Computed values

* Ga5CoY (P4/mmm), element: Li: r²SCAN calculated electronic band gap with the voids filled by Li atoms 0.00 eV
* MnCuAgO4 (P2/m), element: Li: r²SCAN+U calculated electronic band gap with the voids filled by Li atoms 0.23 eV
* MnF4 (Pmmn), element: Li: r²SCAN+U calculated electronic band gap with the voids filled by Li atoms 1.94 eV
* CrMn2O6 (P1), element: Li: r²SCAN+U calculated electronic band gap with the voids filled by Li atoms 0.29 eV
* V2O5 (C2/m), element: Li: r²SCAN+rVV10 calculated electronic band gap with the voids filled by Li atoms 0.00 eV
* MnVO7S (P1), element: Li: r²SCAN+U+rVV10 calculated electronic band gap with the voids filled by Li atoms 2.31 eV
* CrMn3O8 (P2/m), element: Li: r²SCAN+U calculated electronic band gap with the voids filled by Li atoms 0.69 eV
* Mg2VO4 (P4122), element: Li: r²SCAN+U calculated electronic band gap with the voids filled by Li atoms 1.56 eV